First-principles data

Pt5Zn2Al(100) surface (Pbam, No. 55), 5.4 Å film by PBEsol (remark: doubtful) → D(E) averaged from about 0.2 eV below to about 0.2 eV above EF 0.518 states/eV per atom